Computed values

Calculations on a Zn atom (bonded to 5 O; 3.96 Å from the defect) at an O vacancy (charge +2; the missing O was bonded to 1 In, 2 Ga and 1 Zn; nearest metals Ga at 2.1 Å, Ga at 2.2 Å, In at 2.5 Å, Zn at 2.8 Å and Ga at 3.7 Å) in amorphous InGaZnO₄ with a low mass density of 5.53 g cm⁻³ with HSE06 on r2SCAN geometries (remark: such values missed their lab check; a learned potential made the glass) yield a C_Q (e²qQ/h) of ⁶⁷Zn of 35.1 MHz.